Task: estimate the PBEsol (partly with r²SCAN force constants) + T-matrix and Boltzmann transport result for S substituting for C in 4H-silicon carbide (4H polytype, hexagonal (h) C site, neutral, 1e20 defects/cm³, averaged over directions) (remark: the same calculation in r2SCAN missed its lab check; from a small supercell, whose images affect the defect strongly).
Answer: κL reduction at 300 K 49 % and increase in inverse thermal conductivity at 300 K 2.2 m K/kW